Compound  Space group  Case  Functional  Remark  Electron affinity [eV]
CaThI6  C2/m  sheet, 3 layers  rVV10  -  3.9
Cd3Zn2S2Te3(11-20) slab  No. 160  6.4 Å thick  GAM  -  3.7
In2HfSiO7(0 1 0) slab  No. 8  8.8 Å thick  mBEEF  -  4.1
BaScAgS2Se  Cmcm  (110) surface, 7.7 Å film  HSE  -  2.2
GaBNP  -  point defect V_N⁰ in a sheet, 32-atom supercell  PBEsol+D3  doubtful  3.9
KMoPO5Cl(1 0 0) slab  No. 129  12.9 Å thick  r²SCAN  -  4.6
Ta3CSe3  -  two-dimensional (2D) nanosheet  HSE  -  4.8
vacancy-ordered double perovskite Rb2ZrCl6(1 1 1) slab  -  5.8 Å thick  LDA  -  3.5
KNaZnO2(0 0 1) slab  No. 15  4.4 Å thick  HSE12  -  1.4
CdGaSbTe  R3m  (11-20) surface, 6.6 Å film  HSE  -  4.2
CaYAuGe  F-43m  (110) surface, 5.0 Å film  GGA-PBEsol  -  2.9
HfZr2S3Se3  No. 146  two-dimensional (2D) nanosheet, thickness of 3 layers  HSE06+D3  doubtful  5.1
AlB3P2As2(11-20) slab  No. 156  5.1 Å thick  v2-sregTM  -  5.4
Cd2HgS3(11-20) slab  No. 156  8.3 Å thick  GGA-PBEsol  -  4.5
KICl2(0 0 1) slab  No. 15  8.7 Å thick  SG4  -  3.7
SrVZnF6(11-20) slab  No. 149  5.4 Å thick  HSE  -  2.2
In2SnMoO8(0 1 0) slab  No. 65  10.4 Å thick  HSE12  -  5.6
GaAlN2(0 1 0) slab  No. 8  4.7 Å thick  GGA-PBEsol  -  3.9
CsPSSe2  Immm  (110) surface, 22.7 Å film  r²SCAN  -  3.3
Cs2KI3  P-3m1  (11-20) surface, 10.5 Å film  r²SCAN  -  1.3
Rb2O  -  (10-10)-oriented slab, approximately 14 Å thick  LDA  -  1.9
Hf3N4  R-3m  (11-20) surface, 8.5 Å film  r2SCAN+SOC  -  2.3
Cs2RbFeF6(1 1 0) slab  No. 225  13.0 Å thick  GGA-PBEsol  -  3.8
Ba2InO3Br(1 0 0) slab  No. 129  6.4 Å thick  r²SCAN  -  2.8